When Sc2BiTe (R3m) is calculated with r2SCAN+rVV10, the R at λ = 450 nm is 37 %, the R at λ = 550 nm is 40 %, the R at λ = 633 nm is 42 % and the R at λ = 650 nm is 42 %.
We ran DFT (r2SCAN) on tetragonal Pt5GaSn (#123) and found that its R at λ = 450 nm is 66 %, its R at λ = 550 nm is 61 %, its R at λ = 633 nm is 62 % and its R at λ = 650 nm is 62 %.
We ran r2SCAN+rVV10 on monoclinic La3PSe2 (#12) and found that its R at λ = 450 nm is 24 %, its R at λ = 550 nm is 14 %, its R at λ = 633 nm is 7 % and its R at λ = 650 nm is 7 %.
When orthorhombic Y2Ag2Ge3 (#63) is calculated with DFT (r2SCAN), the R at λ = 450 nm is 51 %, the R at λ = 550 nm is 49 %, the R at λ = 633 nm is 52 % and the R at λ = 650 nm is 51 %.
When ZrAs (R3m) is calculated with DFT (r2SCAN), the R at λ = 450 nm is 46 %, the R at λ = 550 nm is 43 %, the R at λ = 633 nm is 47 % and the R at λ = 650 nm is 48 %.
We ran DFT (r2SCAN) on tetragonal La2HfRh4As3 (#115) and found that its R at λ = 450 nm is 47 %, its R at λ = 550 nm is 44 %, its R at λ = 633 nm is 48 % and its R at λ = 650 nm is 48 %.
We ran DFT (r2SCAN) on AcNiSi3 (I4mm) and found that its R at λ = 450 nm is 56 %, its R at λ = 550 nm is 55 %, its R at λ = 633 nm is 56 % and its R at λ = 650 nm is 55 %.
When tetragonal YPdAs2 (#129) is calculated with DFT (r2SCAN), the R at λ = 450 nm is 44 %, the R at λ = 550 nm is 43 %, the R at λ = 633 nm is 59 % and the R at λ = 650 nm is 61 %.
When monoclinic ZnIn6Sn2 (#12) is calculated with DFT (r2SCAN), the R at λ = 450 nm is 89 %, the R at λ = 550 nm is 89 %, the R at λ = 633 nm is 89 % and the R at λ = 650 nm is 89 %.
When BaLaPt2Zn2 (P-3m1) is calculated with DFT (r2SCAN), the R at λ = 450 nm is 38 %, the R at λ = 550 nm is 54 %, the R at λ = 633 nm is 63 % and the R at λ = 650 nm is 64 %.
When tetragonal La2Pt3Al4Sn (#115) is calculated with DFT (r2SCAN), the R at λ = 450 nm is 51 %, the R at λ = 550 nm is 48 %, the R at λ = 633 nm is 55 % and the R at λ = 650 nm is 56 %.
When hexagonal MoCuP2 (#194) is calculated with DFT (r2SCAN), the R at λ = 450 nm is 46 %, the R at λ = 550 nm is 50 %, the R at λ = 633 nm is 45 % and the R at λ = 650 nm is 46 %.